Simulation summary

| Compound | Case | Functional | Remark | Result |
|---|---|---|---|---|
| InGaZnO₄ (R3m) containing 1.4×10²¹ cm⁻³ of Ge_In defects (11.1% of In sites) | host crystal with unmixed Ga and Zn layers at its undoped r2SCAN lattice constants, regularly spaced neutral dopants, without spin-orbit effects | LAK on r²SCAN geometries | not checked against measurements | free-electron-to-donor ratio n/N_D 1 |
| Si (Fd-3m) substitutionally doped with 1.5×10²¹ cm⁻³ Te (3.12 at.%) | neutral dopants in a periodic supercell, undoped r2SCAN lattice parameters, without SOC | LAK on r²SCAN geometries | not checked against measurements | free-electron-to-donor ratio n/N_D 2 |
| cubic SiC (3C, F-43m) doped with 7.6×10²⁰ cm⁻³ As (1.56% of the Si sites) | neutral dopants in a periodic supercell, undoped r2SCAN lattice parameters, without SOC | r2SCAN | not checked against measurements | free-electron-to-donor ratio n/N_D 1 |
| β-Ga₂O₃:Ce (C2/m, [Ce] = 9.5×10²⁰ cm⁻³, on 2.5% of Ga sites) | periodically repeated neutral dopants, site with 6 O neighbors, r2SCAN lattice constants of the pristine host, no SOC | r2SCAN | not checked against measurements; one dopant per cell can't show mixed charge states; dopant states pin the Fermi level, so the carrier count is an estimate | free-electron-to-donor ratio n/N_D 0.30 |
| 2H-MoSe₂ (space group P63/mmc) with Cl replacing 2.08% of the Se atoms (6.7×10²⁰ cm⁻³) | non-SOC calculation, bulk layered phase, ordered array of charge-neutral dopants, undoped lattice constants from r2SCAN+rVV10 | LAK on r²SCAN+rVV10 geometries | not checked against measurements; one dopant per cell can't show mixed charge states | free-electron-to-donor ratio n/N_D 1 |
| P63mc 4H-SiC with 2.78% P occupancy of the C sublattice (1.3×10²¹ cm⁻³) | dopants: neutral and periodic, site: hexagonal, neighbors: 4 Si, lattice: undoped r2SCAN, site symmetry: 3m, SOC: off | r2SCAN | not checked against measurements; another form is close in energy, and other methods may prefer it | free-electron-to-donor ratio n/N_D 1 |
| heavily doped Si (Fd-3m) with Sb substituting for 0.781% of the host atoms (3.9×10²⁰ cm⁻³) | neutral dopants in a periodic supercell, undoped r2SCAN lattice parameters, without SOC | HSE06 on r²SCAN geometries | not checked against measurements | free-electron-to-donor ratio n/N_D 1; computed undoped host band gap 1.143 eV |
| In2O3 (Ia-3) with Nb on 6.25% of the In sites (1.9×10²¹ cm⁻³) | periodic array of neutral dopants, site beside 6 O, at the undoped r2SCAN lattice, site symmetry 2, no spin-orbit coupling | HSE06 on r²SCAN geometries | not checked against measurements; another form is close in energy, and other methods may prefer it; one dopant per cell can't show mixed charge states | free-electron-to-donor ratio n/N_D 1 |
| In2O3 (Ia-3) with W on 6.25% of the In sites (1.9×10²¹ cm⁻³) | periodic array of neutral dopants, site beside 6 O, at the undoped r2SCAN lattice, site symmetry 2, no spin-orbit coupling | LAK on r²SCAN geometries | not checked against measurements; another form is close in energy, and other methods may prefer it; one dopant per cell can't show mixed charge states | free-electron-to-donor ratio n/N_D 1 |
| InGaZnO₄ (R3m) containing 3.1×10²¹ cm⁻³ of Y_Zn defects (25% of Zn sites) | host crystal with unmixed Ga and Zn layers at its undoped r2SCAN lattice constants, regularly spaced neutral dopants, without spin-orbit effects | r2SCAN | not checked against measurements | free-electron-to-donor ratio n/N_D 1 |
| InGaZnO₄ (R3m) containing 1.4×10²¹ cm⁻³ of Ta_Ga defects (11.1% of Ga sites) | host crystal with unmixed Ga and Zn layers at its undoped r2SCAN lattice constants, regularly spaced neutral dopants, without spin-orbit effects | TASK on r²SCAN geometries | not checked against measurements | free-electron-to-donor ratio n/N_D 2 |
| fluorine-doped SnO₂ (P42/mnm) with [F_O] = 8.6×10²⁰ cm⁻³ (1.56% of that sublattice) | neutral dopants in a periodic supercell, undoped r2SCAN lattice parameters, without SOC | TASK on r²SCAN geometries | not checked against measurements | free-electron-to-donor ratio n/N_D 1 |
| Si₃Ge (P-4m2) doped with bismuth to 7.5×10²⁰ cm⁻³ (6.25% of the germanium sites) | ordered alloy, periodically repeated neutral dopants, lattice constants fixed at the undoped r2SCAN values, no SOC | HSE06 on r²SCAN geometries | not checked against measurements | free-electron-to-donor ratio n/N_D 1; computed undoped host band gap 0.908 eV |
| InP:Si (F-43m, N_Si = 3.1×10²⁰ cm⁻³, 1.56% of In sites) | neutral dopant repeated periodically, cell clamped at the dopant-free r2SCAN+rVV10 lattice, SO coupling ignored | LAK on r²SCAN geometries | not checked against measurements | free-electron-to-donor ratio n/N_D 1 |
| Ge (Fd-3m) substitutionally doped with 1.4×10²¹ cm⁻³ Te (3.12 at.%) | periodic neutral impurities, r2SCAN lattice of the undoped host, spin-orbit coupling neglected, conduction band minimum taken at the L point | LAK on r²SCAN geometries | not checked against measurements | free-electron-to-donor ratio n/N_D 2 |
| Ga-substituted ZnO (P63mc, Zn-site dopant fraction 2.78%, dopant concentration 1.2×10²¹ cm⁻³) | neutral dopants in a periodic supercell, undoped r2SCAN lattice parameters, without SOC | HSE06 on r²SCAN geometries | not checked against measurements | free-electron-to-donor ratio n/N_D 1; computed undoped host band gap 2.514 eV |
| Si₃Ge (P-4m2) doped with arsenic to 7.5×10²⁰ cm⁻³ (6.25% of the germanium sites) | ordered alloy, periodically repeated neutral dopants, lattice constants fixed at the undoped r2SCAN values, no SOC | LAK on r²SCAN geometries | not checked against measurements | free-electron-to-donor ratio n/N_D 1 |
| SiGe:Sb (F-43m, N_Sb = 2.2×10²⁰ cm⁻³, 0.926% of Si sites) | ordered alloy, periodically repeated neutral dopants, lattice constants fixed at the undoped r2SCAN values, no SOC | r2SCAN | not checked against measurements | free-electron-to-donor ratio n/N_D 1 |
| GaAs (F-43m) with Sn on 3.12% of the Ga sites (6.9×10²⁰ cm⁻³) | periodic array of neutral dopants, at the undoped r2SCAN lattice, no spin-orbit coupling | HSE06 on r²SCAN geometries | not checked against measurements | free-electron-to-donor ratio n/N_D 1; computed undoped host band gap 1.304 eV |
| InGaZnO4 (R3m) with F on 1.56% of the O sites (7.7×10²⁰ cm⁻³) | crystal with Ga and Zn in separate layers, periodic array of neutral dopants, site beside 1 Ga and 3 Zn, at the undoped r2SCAN lattice, site symmetry 3m, no spin-orbit coupling | r2SCAN | not checked against measurements; another form is close in energy, and other methods may prefer it | free-electron-to-donor ratio n/N_D 1 |
| ZnO:Ga (P6₃mc) with [Ga] = 5.9×10²⁰ cm⁻³ (1.39% of Zn sites) | neutral dopants in a periodic supercell, undoped r2SCAN lattice parameters, without SOC | TASK on r²SCAN geometries | not checked against measurements | free-electron-to-donor ratio n/N_D 1 |
| GaN:Si (P6₃mc) with [Si] = 9.2×10²⁰ cm⁻³ (2.08% of Ga sites) | neutral dopants in a periodic supercell, undoped r2SCAN lattice parameters, without SOC | LAK on r²SCAN geometries | not checked against measurements | free-electron-to-donor ratio n/N_D 1 |
| I-substituted ZnO (P63mc, O-site dopant fraction 6.25%, dopant concentration 2.6×10²¹ cm⁻³) | neutral dopants in a periodic supercell, undoped r2SCAN lattice parameters, without SOC | LAK on r²SCAN geometries | not checked against measurements | free-electron-to-donor ratio n/N_D 1 |
| InGaZnO₄ (R3m) containing 1.4×10²¹ cm⁻³ of Ge_Ga defects (11.1% of Ga sites) | host crystal with unmixed Ga and Zn layers at its undoped r2SCAN lattice constants, regularly spaced neutral dopants, without spin-orbit effects | r2SCAN | not checked against measurements | free-electron-to-donor ratio n/N_D 1 |
| 1.5×10²¹ cm⁻³ As-doped Si₃Ge (P-4m2 host, Si-site dopant fraction 4.17%) | ordered alloy, periodic array of neutral dopants, site beside 2 Si and 2 Ge, at the undoped r2SCAN lattice, site symmetry mm2, no spin-orbit coupling | LAK on r²SCAN geometries | not checked against measurements; another form is close in energy, and other methods may prefer it | free-electron-to-donor ratio n/N_D 1 |
| antimony-doped SnO₂ (P42/mnm) with [Sb_Sn] = 5.7×10²⁰ cm⁻³ (2.08% of that sublattice) | neutral dopants in a periodic supercell, undoped r2SCAN lattice parameters, without SOC | TASK on r²SCAN geometries | not checked against measurements | free-electron-to-donor ratio n/N_D 1 |
| SnO₂ (P42/mnm) with a substitutional hydrogen concentration of 1.7×10²¹ cm⁻³ (3.12% of the oxygen positions) | neutral dopants in a periodic supercell, undoped r2SCAN lattice parameters, without SOC | TASK on r²SCAN geometries | not checked against measurements | free-electron-to-donor ratio n/N_D 1 |
| GaAs (F-43m) with Si on 3.7% of the Ga sites (8.1×10²⁰ cm⁻³) | periodic array of neutral dopants, at the undoped r2SCAN lattice, no spin-orbit coupling | TASK on r²SCAN geometries | not checked against measurements | free-electron-to-donor ratio n/N_D 1 |
| cubic SiC (3C, F-43m) doped with 7.6×10²⁰ cm⁻³ P (1.56% of the Si sites) | neutral dopants in a periodic supercell, undoped r2SCAN lattice parameters, without SOC | HSE06 on r²SCAN geometries | not checked against measurements | free-electron-to-donor ratio n/N_D 1; computed undoped host band gap 2.223 eV |
| InGaZnO₄ (R3m) containing 3.1×10²¹ cm⁻³ of Ta_Zn defects (25% of Zn sites) | gallium and zinc occupying different crystal layers, neutral dopant superlattice, r2SCAN cell parameters of the undoped host, site symmetry m (C_s), SOC excluded | TASK on r²SCAN geometries | not checked against measurements; another form is close in energy, and other methods may prefer it; one dopant per cell can't show mixed charge states; dopant states pin the Fermi level, so the carrier count is an estimate | free-electron-to-donor ratio n/N_D 1.58 |
| Cl-substituted In₂O₃ (Ia-3, 4.17% of the O sublattice, dopant concentration 1.9×10²¹ cm⁻³) | neutral dopants in a periodic supercell, undoped r2SCAN lattice parameters, without SOC | r2SCAN | not checked against measurements | free-electron-to-donor ratio n/N_D 1 |
| 1.5×10²¹ cm⁻³ Te-doped Si₃Ge (P-4m2 host, Ge-site dopant fraction 12.5%) | ordered alloy, periodically repeated neutral dopants, lattice constants fixed at the undoped r2SCAN values, no SOC | HSE06 on r²SCAN geometries | not checked against measurements | free-electron-to-donor ratio n/N_D 2; computed undoped host band gap 0.905 eV |